DFT results

Ti4N2O5 (I4cm, no. 108), in the unit cell of Zr4N2O5 by r2SCAN meta-GGA -> electron effective mass 4.73 mₑ
Sr2ZrTiO6 (P21/c), on the lattice of Sr2ZrSnO6 by DFT (PBEsol) -> electron effective mass 0.72 mₑ